Calculated properties

With r²SCAN+rVV10 with PBEsol's Born charges and ε∞, we obtain for GdScO3 in its perovskite form ((111) film at 0% biaxial strain, space group P21/c, pseudocubic axes a ≤ b ≤ c, single domain at 0 K and fixed strain) (remark: not checked against measurements; functionals give different space groups) an isotropic average of the static dielectric tensor of 27.8, a total (electronic + ionic) out-of-plane dielectric constant of 25.9, a static dielectric constant along a of 31.5, a total (electronic + ionic) dielectric constant along b of 26.0 and a static k value in the c direction of 26.0.
Calculations on La-doped m-HfO2 (P21/c), 12.5 cat% La, with 3.12% compensating O vacancies (clamped to the polar phase's (001) plane at +2% biaxial strain, in its own lowest orientation, one quasi-random Hf28La4O62 cell) with LDA (remark: not checked against measurements) yield a one third of the trace of the static dielectric tensor at fixed strain of 18.5, a clamped out-of-plane static permittivity, with the long and twofold axes both in the film plane of 20.5, a tr(ε∞)/3 of 4.91, a lowest principal clamped static permittivity ε^S of 16.1, an intermediate principal static κ at fixed strain of 18.7 and a highest principal static k value at fixed strain of 20.6.
Calculations on tetragonal (P42/nmc) HfO2 co-doped with 3.12 at.% Ca and 6.25 at.% Ta (cation basis) (stress-free, one quasi-random Hf29Ta2CaO64 cell) with r²SCAN+rVV10 (remark: this method missed its lab check; the tetragonal cell is distorted, and is tetragonal only on average) yield a one third of the trace of the static dielectric tensor at fixed strain of 28.1, a lowest principal clamped static permittivity ε^S of 23.7, an intermediate principal static κ at fixed strain of 29.5 and a highest principal static k value at fixed strain of 31.2.
Calculations on the polar orthorhombic Pca2_1 phase of ZrO2 with 12.5% of its cations replaced by Al clustered on neighbouring sites and 3.12% of its O sites vacant for charge compensation (stress-free, Zr28Al4O62 cell) with LDA yield a one third of the trace of the static dielectric tensor at fixed strain of 27.4, a clamped static relative permittivity along a (long axis) of 20.6, an εb at fixed strain (static) of 27.1 and a static relative permittivity εr along the polar c-axis at constant strain of 34.4.
Calculations on monoclinic Hf0.5Zr0.5O2 (P21/c) alloyed with Ba and W at 6.25% and 6.25% of the metal sites, respectively (stress-free, one quasi-random Hf14Zr14Ba2W2O64 cell) with r²SCAN+rVV10 yield a one third of the trace of the static dielectric tensor at fixed strain of 23.6, a lowest principal clamped static permittivity ε^S of 18.5, an intermediate principal static κ at fixed strain of 23.3 and a highest principal static k value at fixed strain of 29.2.
With r²SCAN+rVV10 with PBEsol's Born charges and ε∞, we obtain for perovskite BaZrO3 with 1 La for Ba and 1 Li for Ba in 8 formula units (lowest arrangement found, stress-free, space group Pm, pseudocubic axes a ≤ b ≤ c, single domain at 0 K and fixed strain) (remark: this method missed its lab check; a very soft mode makes the permittivity uncertain along one axis; the cell is polar, so this may be a frozen ferroelectric's response) an isotropic average of the static dielectric tensor of 60.7, a static dielectric constant along a of 62.5, a total (electronic + ionic) dielectric constant along b of 44.5 and a static k value in the c direction of 75.1.
Calculations on perovskite SrZrO3 with 1 Al for Zr and 1 Nb for Zr in 8 formula units (lowest arrangement found, stress-free, space group P-1, pseudocubic axes a ≤ b ≤ c, single domain at 0 K and fixed strain) with PBEsol (remark: the same calculation in r2SCAN+rVV10 missed its lab check) yield an isotropic average of the static dielectric tensor of 55.2, a static dielectric constant along a of 50.8, a total (electronic + ionic) dielectric constant along b of 57.8 and a static k value in the c direction of 57.1.
Calculations on the 8-formula-unit SrTiO3 perovskite supercell with 2 Ba substituted for Sr and 2 Hf for Ti (one quasi-random cell, stress-free, space group Cc, pseudocubic axes a ≤ b ≤ c, single domain at 0 K and fixed strain) with r²SCAN+rVV10 with PBEsol's Born charges and ε∞ (remark: this method missed its lab check; the cell is polar, so this may be a frozen ferroelectric's response; omits the quantum motion that keeps real SrTiO3 non-polar) yield an isotropic average of the static dielectric tensor of 72.2, a static dielectric constant along a of 86.1, a total (electronic + ionic) dielectric constant along b of 86.1 and a static k value in the c direction of 44.5.
With r²SCAN+rVV10 with PBEsol's Born charges and ε∞, we obtain for a (111) MgO/CaO superlattice in the rock-salt structure (2 and 2 cation planes in turn, stress-free, space group R-3m, pseudocubic axes a ≤ b ≤ c, single domain at 0 K and fixed strain) (remark: not checked against measurements; r2SCAN+rVV10 misses the rise in permittivity seen in real (Be,Mg)O films) an isotropic average of the static dielectric tensor of 13.0, a static dielectric constant perpendicular to the layers of 12.8, a static dielectric constant along a of 13.0, a total (electronic + ionic) dielectric constant along b of 13.0 and a static k value in the c direction of 13.0.
Calculations on monoclinic Hf0.5Zr0.5O2 (P21/c) alloyed with Ba and Nb at 6.25% and 12.5% of the metal sites, respectively (stress-free, one quasi-random Hf13Zr13Nb4Ba2O64 cell) with HSE06 (remark: the monoclinic phase is strongly distorted) yield a one third of the trace of the static dielectric tensor at fixed strain of 22.0, a lowest principal clamped static permittivity ε^S of 17.2, an intermediate principal static κ at fixed strain of 22.6 and a highest principal static k value at fixed strain of 26.3.
With PBEsol, we obtain for tetragonal (P42/nmc) HfO2 with La on 9.38% of the cation sites and V on 9.38% of the cation sites (stress-free, one quasi-random Hf26La3V3O64 cell) (remark: the same calculation in r2SCAN+rVV10 missed its lab check; the tetragonal cell is distorted, and is tetragonal only on average) a one third of the trace of the static dielectric tensor at fixed strain of 36.7, a lowest principal clamped static permittivity ε^S of 25.1, an intermediate principal static κ at fixed strain of 39.2 and a highest principal static k value at fixed strain of 45.7.
With r²SCAN+rVV10, we obtain for Hf0.75Zr0.25O2 in the tetragonal P42/nmc structure with Mg replacing 6.25% of the cations, charge-balanced by vacancies on 3.12% of the O sites (stress-free, one quasi-random Hf23Zr7Mg2O62 cell) (remark: this method missed its lab check; the tetragonal cell is distorted, and is tetragonal only on average) a one third of the trace of the static dielectric tensor at fixed strain of 29.0, a lowest principal clamped static permittivity ε^S of 19.7, an intermediate principal static κ at fixed strain of 30.1 and a highest principal static k value at fixed strain of 37.2.
With HSE06, we obtain for polar orthorhombic HfO2 (space group Pca2_1) with 3.12% of the cations replaced by La and 3.12% by V (stress-free, one quasi-random Hf30LaVO64 cell) a one third of the trace of the static dielectric tensor at fixed strain of 24.0, a clamped static relative permittivity along a (long axis) of 20.0, an εb at fixed strain (static) of 26.8 and a static relative permittivity εr along the polar c-axis at constant strain of 25.3.
Calculations on monoclinic Hf0.5Zr0.5O2 (P21/c) alloyed with Zn and W at 6.25% and 6.25% of the metal sites, respectively (stress-free, one quasi-random Hf14Zr14Zn2W2O64 cell) with r2SCAN yield a one third of the trace of the static dielectric tensor at fixed strain of 20.4, a lowest principal clamped static permittivity ε^S of 16.8, an intermediate principal static κ at fixed strain of 21.6 and a highest principal static k value at fixed strain of 22.9.
Calculations on tetragonal (P42/nmc) Hf0.75Zr0.25O2 with Ba on 6.25% of the cation sites and compensating vacancies on 3.12% of the O sites (stress-free, one quasi-random Hf23Zr7Ba2O62 cell) with LDA (remark: the same calculation in r2SCAN+rVV10 missed its lab check; the tetragonal cell is distorted, and is tetragonal only on average; linear only in small fields) yield a one third of the trace of the static dielectric tensor at fixed strain of 32.2, a lowest principal clamped static permittivity ε^S of 25.1, an intermediate principal static κ at fixed strain of 28.5 and a highest principal static k value at fixed strain of 42.9.
With LDA, we obtain for tetragonal (P42/nmc) HfO2 with Ag on 6.25% of the cation sites and compensating vacancies on 4.69% of the O sites (stress-free, one quasi-random Hf30Ag2O61 cell) (remark: the same calculation in r2SCAN+rVV10 missed its lab check; the tetragonal cell is distorted, and is tetragonal only on average) a one third of the trace of the static dielectric tensor at fixed strain of 25.5, a lowest principal clamped static permittivity ε^S of 22.9, an intermediate principal static κ at fixed strain of 23.7 and a highest principal static k value at fixed strain of 30.1.
With PBEsol, we obtain for rutile TiO2 with 2 In for Ti and 1 Mo for Ti in 16 formula units (lowest arrangement found, stress-free, space group P1, the ideal rutile cell's axes a ≤ b, single domain at 0 K and fixed strain) (remark: the same calculation in r2SCAN+rVV10 missed its lab check; the rutile cell can't hold a distortion that may lower it; undoped rutile TiO2 comes out much too soft) an isotropic average of the static dielectric tensor of 131, a static dielectric constant along a of 89.6, a total (electronic + ionic) dielectric constant along b of 90.5 and a static k value in the c direction of 214.
Calculations on Ti-substituted Hf0.75Zr0.25O2 (monoclinic, P21/c) with a Ti cation fraction of 3.12% (stress-free, one quasi-random Hf23Zr8TiO64 cell) with r2SCAN yield a one third of the trace of the static dielectric tensor at fixed strain of 18.9, a lowest principal clamped static permittivity ε^S of 15.4, an intermediate principal static κ at fixed strain of 19.6 and a highest principal static k value at fixed strain of 21.7.
Calculations on polar o-HfO2 with 6.25% of the cations replaced by Y, placed by filling adjacent cation planes normal to its b axis in turn, and 1.56% of the O sites vacant for compensation (stress-free, Hf30Y2O63 cell) with PBEsol yield a one third of the trace of the static dielectric tensor at fixed strain of 22.6, a clamped static relative permittivity along a (long axis) of 20.0, an εb at fixed strain (static) of 24.2 and a static relative permittivity εr along the polar c-axis at constant strain of 23.7.
With r²SCAN+rVV10 with PBEsol's Born charges and ε∞, we obtain for RP-phase Ba4Ti3O10 ((001) film at -2% biaxial strain, space group Fmm2, the ideal Ruddlesden-Popper cell's axes a ≤ b, single domain at 0 K and fixed strain) (remark: this method missed its lab check; functionals disagree on whether it's polar; the soft mode is very sensitive to the pseudopotentials; the cell is polar, so this may be a frozen ferroelectric's response) an isotropic average of the static dielectric tensor of 232, a total (electronic + ionic) out-of-plane dielectric constant of 60.3, a static dielectric constant along a of 318, a total (electronic + ionic) dielectric constant along b of 318 and a static k value in the c direction of 60.3.
Calculations on tetragonal P42/nmc Hf0.5Zr0.5O2 co-doped with Sc on 3.12% of cation sites and H on 1.56% of anion sites (stress-free, one quasi-random Zr16Hf15ScO63H cell) with r²SCAN+rVV10 (remark: this method missed its lab check; functionals disagree widely) yield a one third of the trace of the static dielectric tensor at fixed strain of 57.2, a lowest principal clamped static permittivity ε^S of 17.9, an intermediate principal static κ at fixed strain of 74.6 and a highest principal static k value at fixed strain of 79.0.
With HSE06, we obtain for Sc-doped m-Hf0.25Zr0.75O2 (P21/c), 12.5 cat% Sc, with 3.12% compensating O vacancies (stress-free, one quasi-random Zr21Hf7Sc4O62 cell) a one third of the trace of the static dielectric tensor at fixed strain of 18.1, a lowest principal clamped static permittivity ε^S of 15.8, an intermediate principal static κ at fixed strain of 18.9 and a highest principal static k value at fixed strain of 19.6.
Calculations on a (110)-stacked superlattice of perovskite-structured CaTiO3 and CaZrO3 (1 and 1 cation planes in turn, stress-free, space group P21/c, pseudocubic axes a ≤ b, single domain at 0 K and fixed strain) with LDA (remark: the same calculation in r2SCAN+rVV10 missed its lab check; r2SCAN+rVV10 overestimates undoped CaTiO3's permittivity) yield an isotropic average of the static dielectric tensor of 32.8, a static dielectric constant perpendicular to the layers of 35.0, a static dielectric constant along a of 35.1, a total (electronic + ionic) dielectric constant along b of 36.6 and a static k value in the c direction of 26.6.
With LDA, we obtain for ZrO2 (polar orthorhombic, Pca2_1) co-doped with La on 6.25% and Sc on 6.25% of cation sites, with charge-compensating vacancies on 3.12% of the O sublattice (stress-free, one quasi-random Zr28La2Sc2O62 cell) (remark: a more distorted form of the stress-free polar phase is lower) a one third of the trace of the static dielectric tensor at fixed strain of 26.3, a clamped static relative permittivity along a (long axis) of 22.0, an εb at fixed strain (static) of 26.2 and a static relative permittivity εr along the polar c-axis at constant strain of 30.8.